[HSE12] Zr2Ru3PdSi3 (space group Amm2), (110) surface, 7.1 Å film: vacuum work function = 4.0 eV